Relaxed structures from a DFT study of a Si vacancy near the interface of pseudomorphic Ge on Si(001)

They can include metastable forms and reference structures, such as a clean host or a free molecule. Learned potentials proposed many of the starting structures, and made any amorphous part.

A periodic cell (Ge120Si119, charge -4), relaxed in r2SCAN:
239
Lattice="12.174 0 0 0 12.174 0 0 0 33.8162" pbc="T T T"
Ge 7.901 0.614 0.706
Ge 11.554 1.832 0.703
Ge 3.033 3.048 0.706
Ge 6.684 4.266 0.704
Ge 10.337 5.483 0.704
Ge 1.815 6.702 0.704
Ge 5.467 7.919 0.706
Ge 9.119 9.137 0.703
Ge 0.597 10.354 0.705
Ge 4.25 11.571 0.704
Ge 12.161 0.006 2.173
Ge 3.639 1.221 2.175
Ge 7.29 2.439 2.174
Ge 10.944 3.657 2.173
Ge 2.422 4.874 2.171
Ge 6.075 6.092 2.172
Ge 9.727 7.309 2.17
Ge 1.205 8.527 2.172
Ge 4.857 9.745 2.172
Ge 8.511 10.961 2.174
Ge 1.813 0.613 3.634
Ge 5.465 1.83 3.636
Ge 9.117 3.047 3.633
Ge 0.597 4.265 3.632
Ge 4.248 5.482 3.631
Ge 7.903 6.699 3.631
Ge 11.552 7.918 3.631
Ge 3.031 9.136 3.632
Ge 6.684 10.353 3.631
Ge 10.337 11.571 3.635
Ge 6.076 0.002 5.096
Ge 9.725 1.222 5.097
Ge 1.204 2.439 5.096
Ge 4.855 3.657 5.096
Ge 8.508 4.872 5.094
Ge 12.159 6.09 5.092
Ge 3.64 7.309 5.092
Ge 7.294 8.524 5.091
Ge 10.947 9.743 5.095
Ge 2.42 10.959 5.097
Ge 7.9 0.611 6.561
Ge 11.553 1.83 6.559
Ge 3.03 3.048 6.56
Ge 6.682 4.264 6.558
Ge 10.335 5.477 6.556
Ge 1.812 6.701 6.552
Ge 5.469 7.912 6.551
Ge 9.12 9.136 6.554
Ge 0.597 10.349 6.563
Ge 4.249 11.566 6.556
Ge 12.159 0.002 8.022
Ge 3.641 1.218 8.019
Ge 7.293 2.44 8.022
Ge 10.942 3.654 8.024
Ge 2.418 4.878 8.019
Ge 6.077 6.091 8.021
Ge 9.727 7.306 8.013
Ge 1.2 8.517 8.025
Ge 4.861 9.735 8.013
Ge 8.513 10.958 8.023
Ge 1.815 0.612 9.481
Ge 5.465 1.829 9.483
Ge 9.118 3.041 9.489
Ge 0.597 4.263 9.485
Ge 4.246 5.484 9.48
Ge 7.904 6.706 9.479
Ge 11.547 7.898 9.487
Ge 3.036 9.128 9.476
Ge 6.682 10.349 9.479
Ge 10.336 11.571 9.488
Ge 6.089 0.004 10.942
Ge 1.194 2.433 10.946
Ge 4.854 3.658 10.941
Ge 8.508 4.88 10.939
Ge 10.945 9.729 10.938
Ge 2.426 10.953 10.934
Ge 9.727 1.219 10.96
Ge 12.137 6.067 10.966
Ge 3.64 7.308 10.952
Ge 7.308 8.535 10.951
Ge 7.896 0.614 12.425
Ge 11.558 1.822 12.428
Ge 3.029 3.039 12.4
Ge 6.685 4.255 12.397
Ge 10.321 5.423 12.444
Ge 1.805 6.689 12.407
Ge 5.475 7.925 12.408
Ge 9.126 9.165 12.425
Ge 0.599 10.352 12.39
Ge 4.253 11.574 12.393
Ge 3.644 1.216 13.866
Ge 7.379 2.484 13.883
Ge 10.797 3.555 13.946
Ge 2.382 4.85 13.868
Ge 6.076 6.084 13.857
Ge 9.729 7.303 13.852
Ge 1.205 8.529 13.857
Ge 4.897 9.767 13.867
Ge 8.644 11.024 13.914
Ge 12.086 12.124 13.873
Ge 1.776 0.614 15.278
Ge 5.508 1.83 15.282
Ge 0.522 4.227 15.303
Ge 4.233 5.463 15.305
Ge 7.92 6.649 15.325
Ge 11.535 7.971 15.326
Ge 3.047 9.154 15.303
Ge 6.757 10.393 15.3
Ge 10.272 11.999 15.514
Ge 9.159 2.579 15.579
Ge 8.521 4.732 16.706
Ge 7.331 8.531 16.75
Ge 10.939 9.893 16.699
Ge 6.28 0.085 16.79
Ge 1.024 2.366 16.779
Ge 4.818 3.622 16.765
Ge 12.127 6.091 16.753
Ge 3.642 7.311 16.756
Ge 2.47 11.001 16.762
Si 8.27 0.831 18.056
Ge 11.125 1.625 18.06
Si 2.936 3.01 18.127
Si 1.8 6.692 18.146
Si 5.486 7.928 18.144
Si 9.162 9.187 18.146
Si 4.356 11.611 18.125
Si 6.676 4.262 18.157
Si 10.291 5.459 18.152
Si 0.613 10.366 18.155
Si 8.554 11.063 19.447
Si 12.161 0.002 19.521
Si 3.647 1.223 19.494
Si 7.315 2.435 19.5
Si 10.904 3.61 19.482
Si 2.403 4.855 19.493
Si 6.072 6.094 19.497
Si 9.728 7.324 19.485
Si 1.214 8.53 19.494
Si 4.887 9.767 19.491
Si 0.565 4.245 20.836
Si 3.047 9.146 20.849
Si 6.731 10.393 20.82
Si 1.822 0.606 20.857
Si 5.475 1.844 20.85
Si 9.104 3.08 20.889
Si 4.241 5.481 20.851
Si 7.905 6.714 20.857
Si 11.556 7.918 20.858
Si 10.354 11.551 20.885
Si 6.081 0.014 22.209
Si 9.732 1.228 22.216
Si 1.21 2.439 22.212
Si 4.86 3.662 22.22
Si 8.505 4.898 22.241
Si 12.162 6.082 22.209
Si 3.643 7.314 22.212
Si 7.301 8.554 22.201
Si 10.947 9.731 22.24
Si 2.432 10.962 22.224
Si 7.905 0.622 23.578
Si 11.558 1.831 23.579
Si 3.031 3.057 23.577
Si 6.679 4.278 23.59
Si 10.34 5.493 23.588
Si 1.815 6.703 23.574
Si 5.474 7.929 23.568
Si 9.118 9.132 23.591
Si 0.604 10.351 23.586
Si 4.261 11.569 23.578
Si 12.167 0.007 24.944
Si 3.644 1.226 24.934
Si 7.294 2.445 24.943
Si 10.95 3.659 24.942
Si 2.424 4.88 24.942
Si 6.073 6.104 24.942
Si 1.211 8.526 24.944
Si 4.864 9.745 24.943
Si 8.511 10.967 24.942
Si 9.729 7.311 24.956
Si 1.821 0.617 26.303
Si 5.468 1.835 26.303
Si 9.123 3.051 26.305
Si 0.599 4.272 26.306
Si 4.25 5.492 26.304
Si 7.901 6.7 26.311
Si 11.558 7.925 26.311
Si 3.036 9.136 26.305
Si 6.689 10.353 26.308
Si 10.338 11.574 26.305
Si 6.076 0.007 27.666
Si 9.73 1.225 27.667
Si 1.21 2.443 27.665
Si 4.86 3.662 27.666
Si 8.511 4.874 27.67
Si 12.162 6.095 27.671
Si 3.642 7.313 27.671
Si 7.297 8.528 27.672
Si 10.947 9.749 27.67
Si 2.426 10.964 27.668
Si 7.902 0.616 29.028
Si 11.557 1.834 29.028
Si 3.034 3.053 29.029
Si 6.685 4.266 29.032
Si 10.336 5.486 29.032
Si 1.815 6.705 29.032
Si 5.469 7.919 29.032
Si 9.123 9.138 29.032
Si 0.6 10.358 29.031
Si 4.252 11.572 29.03
Si 12.163 0.009 30.394
Si 3.642 1.225 30.391
Si 7.293 2.44 30.394
Si 10.946 3.659 30.393
Si 2.424 4.877 30.394
Si 6.077 6.093 30.395
Si 9.728 7.311 30.397
Si 1.206 8.53 30.394
Si 4.859 9.746 30.394
Si 8.511 10.964 30.394
Si 1.816 0.617 31.757
Si 5.467 1.832 31.758
Si 9.12 3.05 31.758
Si 0.598 4.267 31.758
Si 4.25 5.485 31.758
Si 7.902 6.702 31.76
Si 11.555 7.921 31.759
Si 3.033 9.137 31.758
Si 6.685 10.355 31.758
Si 10.337 11.573 31.759
Si 6.076 0.006 33.115
Si 9.727 1.224 33.114
Si 1.207 2.441 33.115
Si 4.858 3.657 33.115
Si 8.511 4.875 33.113
Si 12.163 6.092 33.114
Si 3.641 7.311 33.115
Si 7.292 8.528 33.114
Si 10.945 9.746 33.114
Si 2.423 10.963 33.114

A periodic cell (Ge120Si119, charge -3, net moment 1 μB), relaxed in r2SCAN:
239
Lattice="12.174 0 0 0 12.174 0 0 0 33.8162" pbc="T T T"
Ge 7.91 0.618 0.708
Ge 11.562 1.834 0.708
Ge 3.039 3.051 0.707
Ge 6.692 4.269 0.707
Ge 10.343 5.487 0.707
Ge 1.821 6.704 0.706
Ge 5.475 7.921 0.708
Ge 9.127 9.139 0.708
Ge 0.606 10.356 0.708
Ge 4.258 11.574 0.708
Ge 12.171 0.006 2.178
Ge 3.648 1.222 2.177
Ge 7.3 2.441 2.178
Ge 10.953 3.659 2.175
Ge 2.431 4.875 2.176
Ge 6.084 6.093 2.177
Ge 9.737 7.311 2.178
Ge 1.216 8.527 2.177
Ge 4.868 9.745 2.178
Ge 8.52 10.963 2.177
Ge 1.825 0.606 3.64
Ge 5.476 1.823 3.638
Ge 9.13 3.042 3.637
Ge 0.607 4.259 3.637
Ge 4.26 5.476 3.637
Ge 7.912 6.695 3.637
Ge 11.568 7.91 3.638
Ge 3.044 9.129 3.639
Ge 6.697 10.347 3.639
Ge 10.348 11.563 3.639
Ge 9.739 1.214 5.101
Ge 1.215 2.431 5.101
Ge 4.868 3.647 5.101
Ge 8.522 4.867 5.1
Ge 0.004 6.082 5.104
Ge 3.654 7.3 5.103
Ge 7.307 8.518 5.103
Ge 10.96 9.733 5.102
Ge 2.434 10.951 5.105
Ge 6.085 12.168 5.104
Ge 7.915 0.599 6.564
Ge 11.567 1.814 6.566
Ge 3.043 3.033 6.565
Ge 6.698 4.249 6.561
Ge 10.351 5.467 6.564
Ge 1.833 6.681 6.57
Ge 5.482 7.903 6.566
Ge 9.138 9.116 6.566
Ge 0.612 10.333 6.571
Ge 4.262 11.551 6.571
Ge 3.651 1.205 8.029
Ge 7.309 2.424 8.028
Ge 10.96 3.64 8.029
Ge 2.444 4.854 8.038
Ge 6.094 6.072 8.027
Ge 9.746 7.288 8.034
Ge 1.221 8.502 8.036
Ge 4.868 9.72 8.037
Ge 8.529 10.942 8.024
Ge 0.003 12.16 8.032
Ge 1.831 0.588 9.496
Ge 5.48 1.813 9.486
Ge 9.137 3.022 9.493
Ge 0.613 4.239 9.494
Ge 4.279 5.457 9.499
Ge 7.922 6.666 9.494
Ge 11.572 7.887 9.504
Ge 3.045 9.099 9.506
Ge 6.706 10.328 9.484
Ge 10.351 11.546 9.494
Ge 7.308 8.495 10.945
Ge 6.095 12.156 10.939
Ge 9.752 1.199 10.96
Ge 1.22 2.413 10.96
Ge 4.897 3.633 10.968
Ge 8.537 4.842 10.968
Ge 0.004 6.054 10.972
Ge 3.65 7.264 10.976
Ge 10.963 9.718 10.959
Ge 2.434 10.93 10.961
Ge 7.913 0.59 12.407
Ge 11.577 1.793 12.433
Ge 3.055 3.031 12.408
Ge 6.732 4.215 12.448
Ge 10.363 5.426 12.447
Ge 5.49 7.885 12.416
Ge 9.131 9.098 12.409
Ge 0.607 10.332 12.431
Ge 4.274 11.545 12.401
Ge 1.825 6.636 12.45
Ge 3.661 1.199 13.85
Ge 7.376 2.392 13.931
Ge 10.976 3.598 13.933
Ge 2.406 4.794 13.933
Ge 6.103 6.059 13.881
Ge 9.75 7.273 13.877
Ge 1.214 8.486 13.879
Ge 4.871 9.717 13.869
Ge 8.529 10.933 13.855
Ge 0.009 12.149 13.912
Ge 1.842 0.673 15.339
Ge 5.482 1.818 15.311
Ge 4.263 5.464 15.325
Ge 7.94 6.643 15.347
Ge 11.572 7.862 15.348
Ge 3.037 9.129 15.325
Ge 6.7 10.335 15.319
Ge 10.307 11.581 15.342
Ge 9.227 2.889 15.452
Ge 0.622 4.094 15.455
Ge 4.878 3.647 16.785
Ge 8.579 4.798 16.804
Ge 0.008 6.014 16.805
Ge 3.644 7.301 16.778
Ge 7.321 8.5 16.78
Ge 10.971 9.734 16.764
Ge 2.401 10.973 16.757
Ge 6.079 12.17 16.779
Ge 10.019 1.131 17.05
Ge 1.037 2.216 17.058
Si 7.941 0.589 18.131
Si 3.011 3.071 18.138
Si 6.715 4.243 18.179
Si 10.425 5.273 18.238
Si 1.794 6.777 18.185
Si 5.473 7.923 18.172
Si 9.159 9.088 18.176
Si 0.507 10.632 18.168
Si 4.226 11.6 18.164
Si 11.94 0.705 19.104
Si 3.637 1.276 19.524
Si 7.33 2.409 19.523
Si 2.412 4.91 19.517
Si 6.087 6.088 19.517
Si 9.776 7.212 19.504
Si 1.157 8.691 19.467
Si 4.852 9.771 19.509
Si 8.519 10.951 19.518
Si 11.073 3.317 19.553
Si 1.676 0.735 20.719
Si 10.396 11.744 20.714
Si 11.558 7.976 20.849
Si 3 9.197 20.85
Si 5.479 1.85 20.869
Si 9.147 3.066 20.887
Si 0.582 4.295 20.883
Si 4.242 5.512 20.869
Si 7.917 6.709 20.869
Si 6.684 10.367 20.868
Si 10.948 9.87 22.121
Si 2.355 11.073 22.129
Si 6.072 0.025 22.229
Si 9.705 1.234 22.235
Si 1.228 2.484 22.232
Si 4.863 3.682 22.229
Si 8.513 4.89 22.232
Si 12.171 6.147 22.215
Si 3.628 7.358 22.209
Si 7.298 8.546 22.219
Si 9.143 9.207 23.53
Si 0.586 10.404 23.537
Si 4.201 11.616 23.535
Si 7.891 0.633 23.599
Si 11.553 1.863 23.569
Si 3.042 3.078 23.598
Si 6.685 4.296 23.591
Si 10.344 5.525 23.575
Si 1.817 6.739 23.584
Si 5.461 7.95 23.574
Si 12.16 0.038 24.931
Si 3.644 1.248 24.946
Si 10.949 3.689 24.935
Si 2.428 4.91 24.946
Si 6.068 6.126 24.943
Si 9.737 7.368 24.911
Si 1.201 8.579 24.919
Si 4.834 9.789 24.913
Si 8.507 10.983 24.945
Si 7.289 2.466 24.951
Si 1.813 0.637 26.302
Si 5.467 1.853 26.312
Si 9.123 3.079 26.301
Si 0.599 4.294 26.303
Si 4.25 5.514 26.313
Si 7.909 6.744 26.283
Si 11.557 7.955 26.29
Si 3.026 9.169 26.293
Si 6.669 10.379 26.29
Si 10.338 11.596 26.3
Si 6.079 0.025 27.668
Si 9.731 1.248 27.663
Si 1.207 2.464 27.664
Si 4.857 3.681 27.669
Si 8.513 4.911 27.653
Si 12.163 6.124 27.657
Si 3.636 7.342 27.663
Si 7.285 8.554 27.658
Si 10.946 9.771 27.664
Si 2.425 10.987 27.666
Si 7.908 0.632 29.028
Si 11.558 1.851 29.028
Si 3.033 3.068 29.031
Si 6.69 4.29 29.022
Si 10.339 5.508 29.022
Si 1.814 6.723 29.027
Si 5.466 7.939 29.027
Si 9.117 9.158 29.021
Si 0.6 10.372 29.029
Si 4.253 11.589 29.03
Si 12.167 0.023 30.393
Si 3.645 1.24 30.394
Si 7.299 2.46 30.389
Si 10.947 3.678 30.388
Si 2.424 4.894 30.392
Si 6.076 6.11 30.391
Si 9.727 7.33 30.389
Si 1.208 8.545 30.395
Si 4.862 9.761 30.395
Si 8.515 10.979 30.393
Si 1.821 0.625 31.759
Si 5.474 1.845 31.756
Si 9.125 3.062 31.756
Si 0.6 4.279 31.757
Si 4.253 5.495 31.757
Si 7.905 6.713 31.756
Si 11.555 7.931 31.757
Si 3.037 9.146 31.759
Si 6.69 10.365 31.759
Si 10.343 11.582 31.759
Si 6.083 0.016 33.115
Si 9.734 1.233 33.115
Si 1.211 2.45 33.115
Si 4.864 3.667 33.115
Si 8.515 4.885 33.114
Si 12.166 6.103 33.115
Si 3.646 7.318 33.116
Si 7.299 8.536 33.116
Si 10.951 9.754 33.117
Si 2.43 10.97 33.117

A periodic cell (Ge120Si119, charge -2), relaxed in r2SCAN:
239
Lattice="12.174 0 0 0 12.174 0 0 0 33.8162" pbc="T T T"
Ge 7.91 0.618 0.709
Ge 11.562 1.835 0.708
Ge 3.039 3.051 0.708
Ge 6.691 4.269 0.708
Ge 10.343 5.488 0.708
Ge 1.821 6.704 0.707
Ge 5.474 7.922 0.709
Ge 9.127 9.139 0.709
Ge 0.606 10.356 0.71
Ge 4.258 11.574 0.708
Ge 12.171 0.006 2.177
Ge 3.648 1.222 2.177
Ge 7.3 2.441 2.178
Ge 10.952 3.659 2.175
Ge 2.431 4.876 2.176
Ge 6.084 6.093 2.176
Ge 9.737 7.311 2.178
Ge 1.216 8.527 2.177
Ge 4.867 9.746 2.177
Ge 8.52 10.963 2.177
Ge 1.825 0.606 3.639
Ge 5.476 1.823 3.639
Ge 9.13 3.043 3.637
Ge 0.607 4.259 3.637
Ge 4.26 5.477 3.637
Ge 7.912 6.695 3.637
Ge 11.568 7.911 3.638
Ge 3.044 9.129 3.639
Ge 6.696 10.347 3.639
Ge 10.348 11.563 3.64
Ge 9.739 1.214 5.101
Ge 1.215 2.431 5.102
Ge 4.868 3.648 5.101
Ge 8.522 4.867 5.101
Ge 0.003 6.082 5.104
Ge 3.654 7.3 5.104
Ge 7.306 8.518 5.103
Ge 10.96 9.733 5.103
Ge 2.434 10.951 5.105
Ge 6.085 12.168 5.105
Ge 7.915 0.599 6.564
Ge 11.567 1.814 6.566
Ge 3.043 3.033 6.565
Ge 6.697 4.249 6.561
Ge 10.351 5.467 6.564
Ge 1.833 6.681 6.57
Ge 5.483 7.903 6.567
Ge 9.137 9.116 6.566
Ge 0.612 10.333 6.572
Ge 4.261 11.551 6.57
Ge 3.651 1.205 8.029
Ge 7.308 2.424 8.028
Ge 10.96 3.64 8.029
Ge 2.444 4.854 8.038
Ge 6.094 6.072 8.028
Ge 9.746 7.287 8.034
Ge 1.221 8.502 8.037
Ge 4.868 9.72 8.037
Ge 8.529 10.943 8.024
Ge 0.003 12.16 8.032
Ge 1.83 0.587 9.496
Ge 5.481 1.812 9.487
Ge 9.137 3.022 9.493
Ge 0.613 4.238 9.494
Ge 4.278 5.456 9.5
Ge 7.923 6.665 9.495
Ge 11.571 7.886 9.504
Ge 3.046 9.097 9.508
Ge 6.705 10.328 9.484
Ge 10.351 11.546 9.495
Ge 7.309 8.496 10.944
Ge 6.095 12.156 10.94
Ge 9.752 1.199 10.96
Ge 1.221 2.413 10.96
Ge 4.898 3.632 10.969
Ge 8.537 4.841 10.969
Ge 0.004 6.053 10.972
Ge 3.65 7.263 10.978
Ge 10.964 9.717 10.959
Ge 2.434 10.929 10.96
Ge 7.914 0.589 12.408
Ge 11.577 1.792 12.432
Ge 3.056 3.03 12.408
Ge 6.733 4.214 12.45
Ge 10.364 5.424 12.448
Ge 5.491 7.884 12.416
Ge 9.132 9.097 12.41
Ge 0.608 10.329 12.43
Ge 4.274 11.544 12.401
Ge 1.824 6.633 12.451
Ge 3.663 1.199 13.85
Ge 7.378 2.39 13.932
Ge 10.977 3.596 13.934
Ge 2.406 4.791 13.935
Ge 6.104 6.058 13.882
Ge 9.749 7.272 13.876
Ge 1.215 8.484 13.879
Ge 4.871 9.716 13.868
Ge 8.529 10.932 13.856
Ge 0.01 12.148 13.911
Ge 1.844 0.667 15.337
Ge 5.484 1.817 15.312
Ge 4.263 5.463 15.325
Ge 7.94 6.642 15.347
Ge 11.572 7.859 15.347
Ge 3.038 9.127 15.324
Ge 6.7 10.334 15.318
Ge 10.31 11.576 15.341
Ge 9.23 2.888 15.455
Ge 0.622 4.091 15.459
Ge 4.879 3.646 16.784
Ge 8.579 4.797 16.805
Ge 0.008 6.013 16.805
Ge 3.644 7.3 16.778
Ge 7.321 8.499 16.78
Ge 10.973 9.73 16.764
Ge 2.403 10.97 16.757
Ge 6.08 12.168 16.779
Ge 10.014 1.123 17.049
Ge 1.048 2.212 17.055
Si 7.939 0.586 18.136
Si 3.015 3.072 18.142
Si 6.715 4.243 18.18
Si 10.424 5.274 18.238
Si 1.793 6.779 18.185
Si 5.473 7.923 18.172
Si 9.159 9.088 18.176
Si 0.507 10.634 18.167
Si 4.227 11.599 18.163
Si 11.931 0.725 19.076
Si 3.638 1.275 19.525
Si 7.329 2.41 19.525
Si 2.411 4.911 19.517
Si 6.087 6.088 19.518
Si 9.775 7.213 19.505
Si 1.157 8.693 19.467
Si 4.851 9.77 19.509
Si 8.52 10.949 19.52
Si 11.072 3.321 19.555
Si 1.67 0.737 20.71
Si 10.399 11.749 20.708
Si 11.557 7.978 20.849
Si 2.999 9.198 20.85
Si 5.479 1.85 20.871
Si 9.146 3.065 20.888
Si 0.583 4.296 20.884
Si 4.242 5.512 20.87
Si 7.916 6.709 20.871
Si 6.683 10.366 20.868
Si 10.949 9.874 22.118
Si 2.351 11.076 22.124
Si 6.072 0.024 22.229
Si 9.705 1.232 22.234
Si 1.228 2.483 22.231
Si 4.862 3.682 22.23
Si 8.513 4.891 22.233
Si 12.17 6.148 22.215
Si 3.628 7.359 22.209
Si 7.297 8.547 22.22
Si 9.144 9.208 23.529
Si 0.586 10.405 23.537
Si 4.199 11.616 23.532
Si 7.892 0.633 23.599
Si 11.553 1.863 23.568
Si 3.041 3.078 23.598
Si 6.684 4.296 23.592
Si 10.344 5.525 23.575
Si 1.817 6.739 23.584
Si 5.461 7.95 23.574
Si 12.16 0.038 24.931
Si 3.644 1.247 24.946
Si 10.949 3.689 24.935
Si 2.428 4.91 24.946
Si 6.068 6.126 24.944
Si 9.736 7.369 24.91
Si 1.201 8.58 24.918
Si 4.833 9.79 24.912
Si 8.507 10.984 24.945
Si 7.289 2.466 24.951
Si 1.812 0.637 26.301
Si 5.467 1.853 26.312
Si 9.124 3.079 26.3
Si 0.599 4.294 26.302
Si 4.25 5.514 26.312
Si 7.909 6.745 26.283
Si 11.557 7.956 26.289
Si 3.025 9.169 26.293
Si 6.668 10.379 26.288
Si 10.338 11.597 26.3
Si 6.079 0.025 27.668
Si 9.731 1.249 27.664
Si 1.208 2.464 27.665
Si 4.857 3.681 27.67
Si 8.513 4.911 27.653
Si 12.163 6.124 27.657
Si 3.636 7.343 27.664
Si 7.284 8.555 27.657
Si 10.947 9.771 27.664
Si 2.425 10.988 27.667
Si 7.907 0.633 29.029
Si 11.558 1.851 29.029
Si 3.033 3.068 29.032
Si 6.691 4.29 29.023
Si 10.339 5.508 29.022
Si 1.814 6.724 29.027
Si 5.466 7.939 29.028
Si 9.117 9.158 29.022
Si 0.6 10.372 29.03
Si 4.253 11.589 29.031
Si 12.167 0.023 30.393
Si 3.645 1.24 30.394
Si 7.298 2.461 30.388
Si 10.948 3.679 30.388
Si 2.424 4.895 30.392
Si 6.077 6.11 30.39
Si 9.727 7.33 30.389
Si 1.208 8.545 30.395
Si 4.862 9.762 30.395
Si 8.515 10.979 30.393
Si 1.821 0.625 31.758
Si 5.474 1.845 31.756
Si 9.125 3.062 31.755
Si 0.6 4.279 31.756
Si 4.253 5.495 31.756
Si 7.905 6.714 31.756
Si 11.555 7.931 31.756
Si 3.037 9.147 31.759
Si 6.691 10.366 31.758
Si 10.343 11.582 31.758
Si 6.083 0.017 33.117
Si 9.734 1.234 33.116
Si 1.211 2.451 33.116
Si 4.863 3.667 33.117
Si 8.515 4.885 33.116
Si 12.166 6.103 33.116
Si 3.646 7.319 33.117
Si 7.299 8.537 33.117
Si 10.951 9.755 33.118
Si 2.43 10.971 33.118
